First-principles data

| crystal | system | functional | remark | result |
|---|---|---|---|---|
| RhCl(CO)$_2$* dissociation to RhCl(CO)* + CO* on CO-precovered Rh(211) (7.5 CO nm⁻²) | supercell area of 1.07 nm² | harmonic transition-state theory on RPBE//rev-vdW-DF2 | the saddle has no imaginary mode on a rigid slab; the saddle is mainly another motion than the bond's breaking; may be too fast, as any rise to the separated fragments isn't counted | log10 of the forward rate constant in s⁻¹ (200 °C) 10.4; log10 of the forward rate constant in s⁻¹ (300 °C) 10.7; log10 of the forward rate constant in s⁻¹ (400 °C) 10.9 |
| the reaction CH3CH(CH3)OH* → CH3CH(CH3)O* + H* on Ru(0001) precovered with 9.8 O per nm² | 1.02 nm² cell | harmonic transition-state theory on rev-vdW-DF2 | this method missed its lab check on clean surfaces' barriers; may be too fast, as any rise to the separated fragments isn't counted | log10 of the forward rate constant in s⁻¹ (200 °C) 1.0; log10 of the forward rate constant in s⁻¹ (300 °C) 3.0; log10 of the forward rate constant in s⁻¹ (400 °C) 4.5 |
| decomposition of surface-bound Ir(cyclo-CCH$_2$CH$_2$CHCHCH$_2$CH$_2$CH) to adsorbed Ir and adsorbed cyclo-CCH$_2$CH$_2$CHCHCH$_2$CH$_2$CH on iridium (100) | - | harmonic transition-state theory on r2SCAN+rVV10//rev-vdW-DF2 | the same calculation in rev-vdW-DF2 missed its lab check on barriers; a much lower path may exist; an earlier saddle may be higher; further bonds break past the saddle | log10 of the forward rate constant in s⁻¹ (200 °C) 2.6; log10 of the forward rate constant in s⁻¹ (300 °C) 4.5; log10 of the forward rate constant in s⁻¹ (400 °C) 5.7; log10 of the backward rate constant in s⁻¹ (300 °C, per site at unit coverages) 8.1 |
| reaction MoCp(CO)2(NO)* → Mo(CO)2(NO)* + (Cp)* on Mo(111) | - | harmonic transition-state theory on optB88-vdW//rev-vdW-DF2 | the same calculation in rev-vdW-DF2 missed its lab check on barriers; an adsorbate's ring lies on the surface, and has nearly left its metal; it probably has a faster way to split | log10 of the forward rate constant in s⁻¹ (200 °C) 6.8; log10 of the forward rate constant in s⁻¹ (300 °C) 8.0; log10 of the forward rate constant in s⁻¹ (400 °C) 8.9 |